r2SCAN ΔSCF on r2SCAN+rVV10 geometries gives a surface Al atom (bonded to 3 O, and to N of the adsorbate; 0.6 Å above the adsorbate-free surface's top heavy atom; one of 2 alike) beside reacted SiMe2(NMe2)2 (split into C4H12NSi (on Al and O) and C2H6N (on Al)) on clean α-Al2O3(0001) slab (adsorbate coverage of 0.73 per nm²) (remark: its lab check passed, but had no case like this; other products may be lower) a ΔBE(Al 2p3/2) vs. the substrate peak of -0.80 eV, an Al 2p3/2 CLS in the initial-state approximation, relative to the substrate peak of -1.04 eV and a final-state (screening) contribution to the Al 2p3/2 binding energy shift from the substrate line of 0.24 eV.